r2SCAN gives tetragonal intermetallic BaAu8Zn4 in I4/mmm a DOS at E_F of 0.28 per eV per atom. r²SCAN+rVV10 predicts that NaBaAs2 in Pnma has a DOS at E_F of 0.23 per eV per atom. r2SCAN gives Y4MgIr in F-43m a DOS at E_F of 1.02 per eV per atom. r2SCAN gives trigonal intermetallic Hf3Pd4In2 in P-3m1 a DOS at E_F of 0.41 per eV per atom. r2SCAN predicts that Pd3Ag2Ga8 in P2/m has a DOS at E_F of 0.30 per eV per atom. r2SCAN gives tetragonal barium zinc nitride (Ba4Zn4N) in I4/mmm a DOS at E_F of 0.74 per eV per atom. r2SCAN predicts that orthorhombic titanium tungsten phosphide (TiWP2) in Imm2 has a DOS at E_F of 0.083 per eV per atom. r²SCAN+rVV10 predicts that MnVTe4 in P2/m has a DOS at E_F of 0.37 per eV per atom. r²SCAN+rVV10 predicts that monoclinic yttrium indium selenide (Y6InSe5) in C2/m has a DOS at E_F of 0.38 per eV per atom. r2SCAN gives monoclinic intermetallic In2Ga3Sn in C2/c a DOS at E_F of 0.40 per eV per atom. r²SCAN+rVV10 predicts that tetragonal Hg4Te2SeS in I-42m has a DOS at E_F of 0.007 per eV per atom. r2SCAN predicts that orthorhombic intermetallic VFe3Pt4 in Pmma has a DOS at E_F of 0.59 per eV per atom. r²SCAN+rVV10 predicts that monoclinic thallium rhodium chloride (Tl3RhCl7) in Cm has a DOS at E_F of 0.65 per eV per atom. r2SCAN gives cubic intermetallic Y4AuAl12 in Im-3m a DOS at E_F of 0.31 per eV per atom. r2SCAN predicts that tetragonal intermetallic CrMn2Ni in P4/mmm has a DOS at E_F of 0.49 per eV per atom. r2SCAN predicts that Pt5CdP in P4/mmm has a DOS at E_F of 0.39 per eV per atom. r2SCAN gives tetragonal ZrSiSb in P4/nmm a DOS at E_F of 0.33 per eV per atom. r2SCAN predicts that Ba3Zn9In2 in Immm has a DOS at E_F of 0.46 per eV per atom. r2SCAN gives cubic intermetallic ZrPtCuZn in F-43m a DOS at E_F of 0.59 per eV per atom. r2SCAN predicts that orthorhombic intermetallic LaMg5Ag2 in Immm has a DOS at E_F of 0.56 per eV per atom. r2SCAN predicts that hexagonal strontium palladium arsenide (SrPdAs) in P-6m2 has a DOS at E_F of 0.52 per eV per atom. r2SCAN predicts that trigonal intermetallic RhIr2 in P-3m1 has a DOS at E_F of 0.92 per eV per atom. r2SCAN predicts that Sc2RhAl in P4/mmm has a DOS at E_F of 0.53 per eV per atom. r2SCAN predicts that cubic zirconium platinum oxide (Zr4Pt2O) in Fd-3m has a DOS at E_F of 0.81 per eV per atom. r2SCAN gives monoclinic intermetallic Mg3Ag4Sn2 in C2/m a DOS at E_F of 0.25 per eV per atom. r2SCAN predicts that rhombohedral intermetallic Sc3MgPd4 in R-3m has a DOS at E_F of 0.58 per eV per atom. r2SCAN predicts that orthorhombic intermetallic Nb2W3Mo in Imma has a DOS at E_F of 0.44 per eV per atom. r2SCAN gives orthorhombic intermetallic MgRuGa in Amm2 a DOS at E_F of 0.40 per eV per atom. r2SCAN predicts that orthorhombic intermetallic Ca5LaTl6 in Cmmm has a DOS at E_F of 0.50 per eV per atom. r²SCAN+U+rVV10 predicts that monoclinic magnesium vanadium oxide (MgV8O20) in Pm has a DOS at E_F of 0.15 per eV per atom. r²SCAN+U gives Sr3FeSn2O9 in P-3m1 a DOS at E_F of 0.068 per eV per atom. r2SCAN gives hexagonal strontium manganese germanide (SrMnGe3) in P63/mmc a DOS at E_F of 0.28 per eV per atom.